Computed values

Q: What does r2SCAN give for CaY₂Se₄ (P2/m, monoclinic)?
A: The electronic part of the relative permittivity at the r²SCAN level is 5.89.

Q: What does r2SCAN give for Tl₂InBr₃ (Cmcm, orthorhombic)?
A: The electronic part of the relative permittivity at the r²SCAN level is 5.89.

Task: estimate the r2SCAN result for KLaF4 (P4/mmm).
Answer: electronic part of the relative permittivity at the r²SCAN level 2.22

Task: estimate the r2SCAN result for CsCdAs (P63/mmc).
Answer: electronic part of the relative permittivity at the r²SCAN level 10.89

Q: What does r2SCAN give for chalcopyrite lithium aluminum telluride?
A: The electronic part of the relative permittivity at the r²SCAN level is 5.56.

Q: What does r2SCAN give for Na₂GeP₂Se₆ (C2/m, monoclinic)?
A: The electronic part of the relative permittivity at the r²SCAN level is 6.33.

Task: estimate the r2SCAN result for thallium oxychloride (TlOCl) (Pmmn, orthorhombic).
Answer: electronic part of the relative permittivity at the r²SCAN level 4.48

Q: What does r2SCAN give for NaCuC₂ (P4/mmm, tetragonal)?
A: The electronic part of the relative permittivity at the r²SCAN level is 4.55.

Task: estimate the r2SCAN result for Te₂S₇ (C2, monoclinic).
Answer: electronic part of the relative permittivity at the r²SCAN level 7.91

Q: What does r2SCAN give for gamma-CuI (F-43m)?
A: The electronic part of the relative permittivity at the r²SCAN level is 5.76.
Experiment gives CuI (F-43m) an electronic permittivity of 5.5 (optical dielectric constant).

Task: estimate the r2SCAN result for KSnBr₅ (R32, rhombohedral).
Answer: electronic part of the relative permittivity at the r²SCAN level 3.51

Q: What does r2SCAN give for LiBO2 (Pna21)?
A: The electronic part of the relative permittivity at the r²SCAN level is 2.79.